compound; case; functional; remark; result
clean Si(100)-p(2×2) surface with asymmetric dimers; "surface Si atom (bonded to 3 Si, and to Cl of the adsorbate; 0.3 Å below the adsorbate-free surface's top heavy atom) beside reacted ClF3 (split into Cl (on Si) and 3 × F (on Si)), coverage 0.85 per nm²"; r2SCAN ΔSCF on r2SCAN+rVV10 geometries; other products may be lower; "BE(Si 2p3/2) relative to E_vac of the surface prior to adsorption (single-line experimental calibration) 105.07 eV; Si 2p3/2 core-level shift with respect to the substrate line 0.83 eV; initial-state contribution to the Si 2p3/2 core-level shift relative to the substrate peak 0.57 eV; Si 2p3/2 final-state shift vs. the substrate line 0.26 eV"
bare CoSi2(111) slab whose topmost trilayer is Si–Co–Si; "surface Si atom (bonded to 3 Co and 2 Si, and to Cl of the adsorbate; level with the adsorbate-free surface's top heavy atom) beside reacted GeCl4 (split into Cl3Ge (on Co and Si) and Cl (on Co and Si)), coverage 0.91 per nm²"; PBEsol ΔSCF on r2SCAN+rVV10 geometries; "its lab check passed, but had no case like this; other products may be lower"; "silicon 2p3/2 electron binding energy below the Fermi level after calibration against a single experimental peak 99.90 eV; Si 2p3/2 core-level shift with respect to the substrate line 0.32 eV"
Si3N4(0001) (β phase, NH2: 6.0 nm⁻², NH: 6.0 nm⁻²); "surface Si atom (bonded to 4 N; 1.4 Å below the surface's top heavy atom; one of 9 alike)"; r2SCAN ΔSCF on r2SCAN+rVV10 geometries; its lab check passed, but had no case like this; "silicon 2p3/2 ionisation energy referred to the vacuum level and calibrated against one measured line 104.83 eV; Si 2p3/2 core-level shift with respect to the substrate line 0.16 eV; initial-state contribution to the Si 2p3/2 core-level shift relative to the substrate peak -0.10 eV; Si 2p3/2 final-state shift vs. the substrate line 0.26 eV"
dried amorphous SiO2, with strained, exposed Si and 1.4 free OH per nm²; "surface Si atom (bonded to 4 O, and to N of the adsorbate; 1.4 Å below the adsorbate-free surface's top heavy atom) beside intact adsorbed SiH3(NiPr2), coverage 0.69 per nm²"; PBEsol ΔSCF on r2SCAN+rVV10 geometries; "its lab check passed, but had no case like this; one small patch, and a learned potential made the glass; the surface is metastable, as it has a lower form; at best metastable, as a reacted form is lower"; "BE(Si 2p3/2) relative to E_vac of the surface prior to adsorption (single-line experimental calibration) 108.79 eV; Si 2p3/2 core-level shift with respect to the substrate line 0.22 eV"
bare NiSi(010), in the setting Pnma, whose b is the shortest axis; "Si atom (in SiH2; bonded to 2 H, and to 2 Ni of the surface; one of 2 alike) of reacted Si2H6 (split into H4Si2 (on Ni) and 2 × H (on Si)), coverage 0.89 per nm²"; RPBE ΔSCF on r2SCAN+rVV10 geometries; "its lab check passed, but had no case like this; the thin slab distorts; the surface is metastable, as it has a lower form; other products may be lower"; "silicon 2p3/2 electron binding energy below the Fermi level after calibration against a single experimental peak 99.24 eV; Si 2p3/2 core-level shift with respect to the substrate line -0.44 eV"